{"formula": "ordered Ge0.5Si3.5C", "sg": "Imm2, #44", "case": "shear strain of +0.75% between the [010] and [001] directions", "xc": "PBEsol", "density of states within about 0.2 eV of the Fermi energy [states/eV per atom]": 0.093, "E_strained − E_unstrained [meV/atom]": 0.277, "tangential stress [GPa]": 0.759}
{"formula": "FePd2Zn", "sg": "I4/mmm, #139", "case": "moments aligned in the same direction", "xc": "r2SCAN", "magnetic moment per atom [Bohr magnetons per atom]": 0.94}
{"formula": "brookite O2Ti", "sg": "Pbca, #61", "case": "shear strain of +4.5% between the [010] and [001] directions", "measured": "unstrained O2Ti (anatase, I41/amd): electron mass 1 m_e (single crystal)", "xc": "GFN1-xTB (tight binding)", "remark": "doubtful", "me* [m_e]": 2.79}
{"formula": "rutile F2Mg", "sg": "P42/mnm, #136", "xc": "optB88-vdW", "remark": "doubtful: the differences between the cells may be largely numerical noise or rounding", "lowest zone-center optical phonon frequency (negative if imaginary) [1/cm]": 64.49}